rubidium chromium plutonium selenide (Rb₃CrPu₂Se₆) (space group C2/m, no. 12)
functional: r2SCAN+rVV10
calculated VBM–CBM gap: 0.40 eV

CaPbMnCl6 (space group P-31c)
functional: HSE06
calculated VBM–CBM gap: 4.71 eV

Sr₂Pb₂GdCu₃O₈ (space group P4/mmm, no. 123)
functional: HSE06
calculated VBM–CBM gap: 2.24 eV

NaCuPO4 (space group P21/c)
functional: HSE06
calculated VBM–CBM gap: 3.74 eV

W₃O₆(P₂O₇) (space group P2₁/m, no. 11)
functional: r2SCAN+U
calculated VBM–CBM gap: 0.00 eV

Zr3GaO (space group Cmcm)
functional: r²SCAN
calculated VBM–CBM gap: 0.00 eV

C₁₆H₁₃BrN₂O₃ (space group Cc, no. 9)
functional: HSE06
calculated VBM–CBM gap: 3.19 eV

ordered K₀.₂Na₀.₈Br (space group C2/m, no. 12)
functional: HSE06
calculated VBM–CBM gap: 5.46 eV

actinium manganese protactinium oxide (AcMn₂PaO₈) (space group I4̄, no. 82)
functional: HSE06
calculated VBM–CBM gap: 2.73 eV

intermetallic Mg₅Ga₂ (space group Ibam, no. 72)
functional: r²SCAN
calculated VBM–CBM gap: 0.00 eV

TiAtCl2 (space group Amm2)
functional: HSE06
calculated VBM–CBM gap: 2.29 eV

magnesium titanium nitride (Mg₄TiN₄) (space group P1̄, no. 2)
functional: HSE06
calculated VBM–CBM gap: 2.78 eV

CsScP₂Se₇ (space group C2, no. 5)
functional: r2SCAN+rVV10
calculated VBM–CBM gap: 1.57 eV

AuIn5S8 (space group F-43m)
functional: HSE06
calculated VBM–CBM gap: 0.61 eV

intermetallic HoPt (space group Pnma, no. 62)
functional: r²SCAN
remark: 4f levels left out
calculated VBM–CBM gap: 0.00 eV

Ba3InGaSi2 (space group Imm2)
functional: r²SCAN
calculated VBM–CBM gap: 0.00 eV